carbon (space group Fd-3m), substitutional Be atom, charge +1, spin 3/2, about Td symmetry, nucleus: C with 4 C at 1.53 to 1.55 Å, 3.9 Å from the atom with the most spin, mean of 12 alike by r2SCAN on HSE06 geometries (remark: in a test radical the isotropic part was over 25% off the all-electron value) -> isotropic ¹³C hyperfine coupling a 4.93 MHz, axial ¹³C hyperfine coupling b (A∥ = a + 2b) 1.68 MHz
3C-SiC (space group F-43m), Zn on Si's site, 3C polytype, charge +1, spin 3/2, about Td symmetry, nucleus: C with 3 Si at 1.87 Å and 1 Zn at 2.07 Å, with the most spin, mean of 4 alike by PBEsol on HSE06 geometries -> isotropic ¹³C hyperfine coupling a 7.50 MHz, axial ¹³C hyperfine coupling b (A∥ = a + 2b) 8.36 MHz, net spin on the atom (in its Voronoi cell) 0.328 electrons